Calculated properties

compound; system; functional; remark; E(s) − E(0) at s = 0.09 Å [meV per 8-atom cell]; E(s) − E(0) at s = 0.15 Å [meV per 8-atom cell]; E(s) − E(0) at s = 0.24 Å [meV per 8-atom cell]; E(s) − E(0) at s = 0.3 Å [meV per 8-atom cell]; E(s) − E(0) at s = 0.37 Å [meV per 8-atom cell]
single NbOBr2 sheet adopting the NbOI2 crystal structure; at -1% biaxial strain, uniform polarization reversal at fixed lattice, s is the path length over all atoms; r²SCAN+rVV10; not checked against measurements; 3.2; 3.2; 0.0; 2.3; 2.9